Computed values

formula; space group; theory; result
Ce₆PuO₁₂; R3̄; r2SCAN+U; "nearest-neighbour Pu–O distance 2.24 angstrom; nearest-neighbour Ce–O distance 2.30 angstrom"
AgNiCoF₆; C2/c; r2SCAN+U; "nearest-neighbour Co–F distance 1.93 angstrom; nearest-neighbour Ni–F distance 2.00 angstrom; nearest-neighbour Ag–F distance 2.40 angstrom"
rhodium monosilicide (RhSi); P2₁/c; r2SCAN; nearest-neighbour Rh–Si distance 2.40 angstrom
RhPdPt; P3m1; r2SCAN; "nearest-neighbour Rh–Pd distance 2.72 angstrom; nearest-neighbour Rh–Pt distance 2.74 angstrom"
BaGeP₂; C2/c; r2SCAN+rVV10; "nearest-neighbour Ge–P distance 2.32 angstrom; nearest-neighbour Ba–P distance 3.15 angstrom"
Pt₂InSn₂; P6₃/mmc; r2SCAN; "nearest-neighbour Pt–Sn distance 2.68 angstrom; nearest-neighbour Pt–In distance 2.87 angstrom"
C₁₄H₈Cl₅O₃PS; P1̄; r2SCAN+rVV10; "nearest-neighbour C–H distance 1.08 angstrom; closest C–C contact distance 1.38 angstrom; nearest-neighbour C–O distance 1.39 angstrom; nearest-neighbour P–O distance 1.58 angstrom; nearest-neighbour C–Cl distance 1.73 angstrom; nearest-neighbour P–S distance 1.91 angstrom"
MgNbNi2Sn2; R3m; r2SCAN; "nearest-neighbour Nb–Ni distance 2.54 angstrom; nearest-neighbour Ni–Sn distance 2.54 angstrom; nearest-neighbour Mg–Ni distance 2.65 angstrom"
C₂₀H₃₄N₄O₄S₂; P1̄; r2SCAN+rVV10; "nearest-neighbour H–N distance 1.01 angstrom; nearest-neighbour H–O distance 1.07 angstrom; nearest-neighbour C–H distance 1.08 angstrom; nearest-neighbour C–O distance 1.23 angstrom; nearest-neighbour C–N distance 1.32 angstrom; closest C–C contact distance 1.36 angstrom"
Zn₂CrO₄; Imma; r2SCAN+U; "nearest-neighbour Cr–O distance 1.90 angstrom; nearest-neighbour Zn–O distance 1.95 angstrom"
Rb₄KAg₃F₁₂; I4/mmm; r2SCAN; "nearest-neighbour Ag–F distance 2.02 angstrom; nearest-neighbour K–F distance 2.36 angstrom; nearest-neighbour Rb–F distance 3.14 angstrom"
Ba₂Pd₃InSn₄; P4̄m2; r2SCAN; "nearest-neighbour Pd–Sn distance 2.71 angstrom; nearest-neighbour In–Sn distance 2.87 angstrom; nearest-neighbour Ba–Sn distance 3.58 angstrom"
Mn₂ScInO₆; R3; r2SCAN+U; "nearest-neighbour Mn–O distance 1.94 angstrom; nearest-neighbour Sc–O distance 2.06 angstrom; nearest-neighbour In–O distance 2.12 angstrom"
K₂Li₂NpS₄; C2/m; r2SCAN; "nearest-neighbour Li–S distance 2.41 angstrom; nearest-neighbour Np–S distance 2.71 angstrom; nearest-neighbour K–S distance 3.28 angstrom"
ScCuSn₂; Cmcm; r2SCAN; "nearest-neighbour Cu–Sn distance 2.44 angstrom; nearest-neighbour Sc–Sn distance 3.18 angstrom"
Zr₂Cu₃Ga; Fmmm; r2SCAN; "closest Cu–Cu contact distance 2.46 angstrom; nearest-neighbour Cu–Ga distance 2.46 angstrom; nearest-neighbour Zr–Cu distance 2.86 angstrom"
CuOsBr₆; C2/m; r2SCAN+rVV10; "nearest-neighbour Cu–Br distance 2.42 angstrom; nearest-neighbour Os–Br distance 2.43 angstrom"
NaLiGa₃; Cmcm; r2SCAN; "closest Ga–Ga contact distance 2.57 angstrom; nearest-neighbour Li–Ga distance 2.59 angstrom; nearest-neighbour Na–Ga distance 3.05 angstrom"
ScPdZn₄; F4̄3m; r2SCAN; "closest Zn–Zn contact distance 2.51 angstrom; nearest-neighbour Pd–Zn distance 2.95 angstrom; nearest-neighbour Sc–Zn distance 2.95 angstrom"
NiRuZnGa; F4̄3m; r2SCAN; "nearest-neighbour Ni–Ga distance 2.54 angstrom; nearest-neighbour Ni–Zn distance 2.54 angstrom; nearest-neighbour Ru–Zn distance 2.54 angstrom"
CaYGaGe; Amm2; r2SCAN; "nearest-neighbour Ga–Ge distance 2.61 angstrom; nearest-neighbour Y–Ge distance 3.05 angstrom; nearest-neighbour Ca–Ge distance 3.06 angstrom"
Ca₂CuRhO₆; P2₁/c; r2SCAN; "nearest-neighbour Rh–O distance 1.94 angstrom; nearest-neighbour Cu–O distance 1.98 angstrom; nearest-neighbour Ca–O distance 2.30 angstrom"
La₃FeAl₃Si₂; P6̄2m; r2SCAN; "nearest-neighbour Fe–Al distance 2.73 angstrom; nearest-neighbour Al–Si distance 2.89 angstrom; nearest-neighbour La–Fe distance 2.94 angstrom"
ordered Rb₁.₅K₀.₅AuAs; Pm; r2SCAN+rVV10; "nearest-neighbour Au–As distance 2.50 angstrom; nearest-neighbour K–As distance 3.42 angstrom; nearest-neighbour Rb–As distance 3.44 angstrom; nearest-neighbour Rb–K distance 3.49 angstrom"